Computed values

At the r2SCAN+rVV10 level, an N atom (in C6H18N3Zr; bonded to 2 C and Zr; one of 2 alike) of the adsorbed product of the step O-H* + Zr(NMe2)4 → O-Zr(NMe2)3* + HNMe2 on hydroxylated β-Ga2O3(010), with 5.8 terminal OH and 5.8 bridging OH per nm² (coverage 0.73 per nm²) (remark: the product may have lower forms) shows a shortest bond length N-C of 1.44 Å, a longest bond length N-C of 1.45 Å, a bond length N-Zr of 2.07 Å and a height above the adsorbate-free surface's top heavy atom of 1.7 Å. According to ωB97M-V//ωB97X-D3(BJ), the gas-phase ion-pair formation e⁻ + Co(acac)(C4H6) → Co(C4H6)⁺ + acac⁻ + e⁻ (acac: acetylacetonato, ligand: butadiene) (remark: not checked against measurements; spin-contaminated) has a thermochemical threshold energy at 0 K of 7.85 eV. At the r2SCAN with half a core hole level, an O atom (neighbours Zn at 1.91 Å (which has 4 O), In at 2.08 Å (6 O), In at 2.13 Å (6 O)) in non-crystalline In-Zn oxide of metal composition In:Zn = 1:5 (defect-free, quenched sample 5, 1 eV broadening, energy scale calibrated to ZnO's measured peak) (remark: not checked against measurements; a learned potential made the glass) shows a peak cross-section of the O K-edge absorption (1st of 2 peaks) of 0.86 Mb and a peak cross-section of the O K-edge absorption (2nd of 2 peaks) of 1.06 Mb. At the HSE06 level, the W interstitial in ordered GeSe0.75S0.25 in P-1, No. 2 (an ordered alloy) shows a distance from the W atom to its nearest neighbour, S (charge +4) of 2.41 Å, a distance from the W atom to its nearest neighbour, S (charge +3) of 2.41 Å, a distance from the W atom to its nearest neighbour, S (charge +2) of 2.38 Å, a distance from the W atom to its nearest neighbour, S (charge +1) of 2.40 Å, a distance from the W atom to its nearest neighbour, Ge (charge 0) of 2.43 Å and a distance from the W atom to its nearest neighbour, Ge (charge -2) of 2.47 Å. At the r2SCAN level, boundary diffusion of the substitutional-Mn/Al-site-vacancy pair along the Σ3 (111) symmetric tilt boundary with [1-10] tilt axis in CsCl-type RhAl (remark: not checked against measurements) shows a segregation energy from the same defect in bulk RhAl (negative if bound) of -0.77 eV. At the r2SCAN+rVV10 level, a gain peak (mostly the symmetric C-H stretch of CH3 bonded to N) in the infrared difference spectrum (after less before, reacting groups only, field normal to the surface, 20 cm-1 line width) of the step SiMe3(NMe2) → SiMe3* + NMe2* on adsorbate-free (-111) face of monoclinic-phase ZrO2 (1.3 nm² cell) (remark: not checked against measurements; the product may have lower forms) shows an infrared intensity gained (per cell, as that of one line of the same height) of 14 km/mol. At the HISS level, a silicon dangling bond back-bonded to three oxygen atoms near the interface of SiO2 with Si(001) (3.1 Å into the amorphous SiO2 from interface 1, total charge 0, reaction: Si-Cl + H2O → Si-OH + HCl) (remark: one path at one site in one model; the reactants have a lower arrangement; the products have a lower arrangement; not checked against measurements) shows a reaction energy (final less initial state) of -0.54 eV. According to r2SCAN ΔSCF, an In atom (with a share of the trapped electrons; neighbours O at 2.10, 2.16 and 2.24 Å; nearest metal Ga at 2.64 Å; 1.35 Å from the defect) at an O vacancy (charge 0; the missing O was bonded to 1 In and 2 Ga; nearest metals In at 1.4 Å, Ga at 1.5 Å, Ga at 2.5 Å, In at 3.4 Å and Ga at 3.6 Å) in non-crystalline In-Ga oxide of metal composition In:Ga = 1:5 (remark: not checked against measurements; a learned potential made the glass) has a core-level In 3d binding-energy shift (relative to its element's mean in the defect-free film) of 0.02 eV. According to r2SCAN, an O atom (bonded to 1 In and 2 Ga; 2.93 Å from the defect) at interstitial H (charge -1; as H on metal; nearest metals Ga at 1.5 Å, Ga at 2.4 Å, Ga at 2.8 Å, Ga at 3.1 Å and Ga at 3.3 Å) in amorphous InGaZnO_x (In/Ga/Zn molar ratio 2/3/1) (remark: not checked against measurements; a learned potential made the glass; usually not the lowest form at this charge; includes a lasting rearrangement of the glass; without the cell's charged background, about 0.2 eV higher per unit of positive charge; with the core hole its sign may differ) has an initial-state O 1s binding-energy shift (relative to its element's mean in the defect-free film) of -0.50 eV and an initial-state O 1s binding-energy shift (relative to the same atom without the defect) of 0.04 eV. According to r2SCAN, a vacancy of Y in cubic Y2O3 in Ia-3 (on the Y site with 6 O neighbours at a mean 2.28 Å, net spin 3 μB at charge +2 and 2 μB at charge +1) (remark: the spin is unsure; one charge would lose its carrier to a band; from an extrapolated curve; such values missed their lab check) has a relaxation energy (charge +2, from the geometry of charge +1) of 0.55 eV and a Huang Rhys factor (charge +2, from the geometry of charge +1) of 14. According to r2SCAN+rVV10, an O dangling bond (backed by two Hf) near the interface of amorphous HfO2 on monolayer WSe2 (1.2 Å into the amorphous HfO2 from interface 2, total charge 0, reaction: O-H + H′2 → O-H′ + HH′) (remark: one path at one site in one model; an end point may not be fully relaxed; not checked against measurements) has an energy of the initial state relative to the neutral passivated site alone and H2 in the gas of 0.20 eV and an energy of the final state relative to the neutral passivated site alone and H2 in the gas of 0.20 eV. At the LAK on r2SCAN geometries level, an In atom (with a share of the trapped electrons; neighbours O at 2.12, 2.13, 2.15 and 2.36 Å; nearest metal In at 2.90 Å; 1.72 Å from the defect) at an O vacancy holding one H (charge -1; as H on metal; the missing O was bonded to 4 In; nearest metals In at 1.7 Å, In at 1.8 Å, In at 2.2 Å, In at 2.4 Å and Zn at 3.2 Å) in amorphous InGaZnO_x (In/Ga/Zn molar ratio 5/1/3) (remark: such values missed their lab check, which had only other elements; a learned potential made the glass; it may ionize in a larger cell; metals trap two of the electrons, and in HSE06 such forms are almost never as stable as charge +1) shows a quadrupole coupling C_Q of ¹¹⁵In of -199 MHz and a field-gradient asymmetry η of 0.41. According to PBEsol on rescaled r2SCAN geometries, a free-standing 0.84 nm diameter [0001] nanowire of Ni2Al3 in P-3m1 (20 atoms per repeat, as Al12Ni8) (remark: not checked against measurements) has an excess energy over the bulk crystal (0 K) of 0.852 eV/atom and an excess energy per nominal surface area (0 K) of 2.12 J/m². At the HSE06 band edges on the r2SCAN+rVV10 line-up level, a shorted ferroelectric capacitor with P4mm PbZr0.5Ti0.5O3(001) meeting the terminal Rh plane of RhAl(001) at both interfaces (17 cation planes thick, ending in PbO, ordered alloy, CsCl-type RhAl strained to fit the film, abrupt single-domain model) (remark: this method missed its lab check; the electrode is strained by up to 5.2%) shows an electron barrier (interface that the polarization points away from) of 1.70 eV, an electron barrier (interface that the polarization points toward) of 1.28 eV, a hole barrier (interface that the polarization points away from) of 1.84 eV and a hole barrier (interface that the polarization points toward) of 2.25 eV. At the HSE06 on r2SCAN geometries level, an In atom (bonded to 5 O; 3.60 Å from the defect) at an O vacancy with one H 2.7 Å away (charge -1; as H on metal; the missing O was bonded to 3 In and 1 Zn; the metals nearest to the vacant site are In at 1.5 Å, In at 2.1 Å, Zn at 2.2 Å, In at 2.4 Å and In at 3.7 Å) in non-crystalline In-Zn oxide of metal composition In:Zn = 2:1 (remark: such values missed their lab check, which had only other elements; a learned potential made the glass; it may ionize in a larger cell; metals trap two of the electrons, and in HSE06 such forms are almost never as stable as charge +1) shows a quadrupole coupling C_Q of ¹¹⁵In of 296 MHz. According to HSE06 on r2SCAN geometries, an O atom (bonded to 3 In and 1 Ga; 3.58 Å from the defect) at interstitial H (charge -1; as a hydroxyl; nearest metals Ga at 2.3 Å, In at 2.4 Å, In at 2.5 Å, In at 2.7 Å and In at 2.8 Å) in non-crystalline In-Ga oxide of metal composition In:Ga = 2:1 (remark: such values missed their lab check; a learned potential made the glass; it may ionize in a larger cell; metals trap two of the electrons, and in HSE06 such forms are almost never as stable as charge +1) has a quadrupole coupling C_Q of ¹⁷O of 3.06 MHz. According to RPBE//rev-vdW-DF2, the reaction MoH2(cyclo[CCHCHCHCH])(Cp)* → MoH2(Cp)* + cyclo[CCHCHCHCH]* on Si-terminated Mo5Si3(110) has an activation barrier from the adsorbed reactant of 0.08 eV. At the RPBE ΔSCF on r2SCAN+rVV10 geometries level, a surface Ta atom (bonded to 5 N, and to O of the adsorbate; 0.6 Å below the adsorbate-free surface's top heavy atom; one of 3 alike) beside intact adsorbed Si(OEt)4 on structurally distorted (100)-oriented cubic TaN with a bare surface (coverage 0.65 per nm²) (remark: its lab check passed, but had no case like this; the thin slab distorts; the surface is metastable, as it has a lower form; the slab is probably too thin, so it may be 0.4 eV off) shows a core-level Ta 4f7/2 binding-energy shift (relative to the substrate's own line) of -0.09 eV. According to HSE06 at r2SCAN's lattice, a substitutional N dopant paired with a substitutional Mg dopant in cubic diamond (C) (charge -1, C3v symmetry) has a mean distance from N to 3 C neighbours (for the defect's N) of 1.479 Å. At the RPBE level, the aluminum arsenide AlAs in F-43m, No. 216 (in compression along [110], other stresses relaxed) (remark: not checked against measurements; in r2SCAN an instability sets in before the peak) shows an ideal compressive strength (first peak of the true stress) of 23.5 GPa and an engineering compressive strain at the peak stress of 17.3 %. According to PBE0-D3(BJ) on r2SCAN+rVV10 geometries, the reaction Si-N + CH3OH → Si-OCH3 + H-N of one molecule with one Si-N bond in amorphous SiBCN with 8 at.% H (Si28B24N54C8H10 model) (at one 1.75 Å bond picked as typical, with the attacked Si bonded to 4 N, and the leaving N to 3 Si at angles of 99° and 125° to the bond) (remark: the glass is a bond-switching model; this glass's gap and easiest reactions may be those of defects) has a computed gap of the cell at Γ (before the molecule comes) of 3.82 eV and a computed gap of the cell at Γ (with the molecule beside it, before it reacts) of 3.84 eV. At the r2SCAN+rVV10 level, a Sn monomer on bare TiC(100) shows a distance to the nearest C atom (at its lowest site) of 2.47 Å, a height above the clean surface's outermost atom (at its lowest site) of 2.10 Å, a Bader charge (at its lowest site) of 0.40 e and a magnitude of its Hirshfeld spin moment (at its lowest site) of 0.37 μB. According to r2SCAN+rVV10, the etch step (*Ge)SiH2(OH) + H2O(g) → *GeH + SiH2(OH)2(g) (H2O breaking the last Si-Ge back bond) on Ge(111), with one H on each top Ge atom (1.25 nm² cell) (remark: not checked against measurements) has an adsorption energy before reaction (negative if bound) of -0.39 eV, a reaction energy (from the separated reactants to the separated products) of -0.66 eV, a reaction energy (from the separated reactants to the adsorbed products, before desorption) of -0.91 eV and a desorption energy of the gaseous product of 0.25 eV. At the r2SCAN level, a Ga atom (bonded to 4 O; 3.98 Å from the defect) at interstitial H (charge -1; as H on metal; nearest metals Zn at 1.6 Å, Ga at 1.8 Å, Ga at 2.4 Å, Ga at 2.8 Å and Ga at 2.9 Å) in amorphous InGaZnO_x (In/Ga/Zn molar ratio 1/4/1) (remark: not checked against measurements; a learned potential made the glass; usually not the lowest form at this charge; includes a lasting rearrangement of the glass; without the cell's charged background, about 0.2 eV higher per unit of positive charge; with the core hole its sign may differ) shows an initial-state Ga 1s binding-energy shift (relative to its element's mean in the defect-free film) of -0.10 eV and an initial-state Ga 1s binding-energy shift (relative to the same atom without the defect) of -0.17 eV.